We ran PBEsol, with HSE06's band energies on BaAgSeF (P4/nmm) and found that its percentage of n-type resistivity due to acoustic-phonon scattering, rounded to the nearest 5% is 0.00 %, its electron momentum scattering time is 13 fs, its electron mobility μe along the most favorable axis, from full electron–phonon matrix elements is 70 cm²/(V s), its magnitude of the Seebeck coefficient at an electron concentration of 10¹⁸ cm⁻³ in that model is 330 μV/K, its DOS effective mass m*d of electrons with HSE06 band energies is 0.33 mₑ and its ab-plane electron mobility μe for tetragonal, trigonal or hexagonal symmetry is 70 cm²/(V s).